Formula & Symmetry & System & Functional & Result & experimental value \\
\hline
BiAs$_{3}$Te$_{6}$ & P2$_{1}$/m & - & DFT-r2SCAN & reciprocal of the direction-averaged inverse hole effective mass 0.425 m₀ & - \\
wurtzite CdTe & - & [11$\bar{2}$0], [1$\bar{1}$00] shear strain component = +1.2% & mTASK & reciprocal of the direction-averaged inverse hole effective mass 0.289 m₀ & unstrained CdTe (F-43m): hole mass = 0.72 m_e \\
WTaN$_{2}$ & P$\bar{3}$m1 & - & DFT (LDA) & DOS near E$_{F}$ (about ±0.4 eV) 0.367 states/eV per atom & - \\
CaLaGaPb & Amm2 & - & DFT-HSE06 & V/N 30 A^3/atom & - \\
Eu$_{2}$SiN$_{2}$O$_{2}$ & P$\bar{3}$m1 & at p = 2 GPa & DFT-r2SCAN & V/N 16 A^3/atom & - \\
NiCoHfSi$_{3}$ & R3m & - & PET-OMat-S (machine-learned potential) & C44 45.48 GPa; Poisson's ratio ν$_{H}$ in the Hill approximation 0.337; aggregate compressional wave velocity V$_{P}$ 5.547 km/s; aggregate shear-wave velocity V$_{S}$ 2.753 km/s; Debye temperature from elastic constants 376.3 K & - \\
C$_{28}$H$_{32}$ZnO$_{9}$ & C2 & - & HSE06+D3 & calculated direct gap E$_{g}$,dir 3.768 eV & - \\
Ti5CuAl4 & P4/mmm & - & DFT-r2SCAN & formation enthalpy -0.4 eV per atom & - \\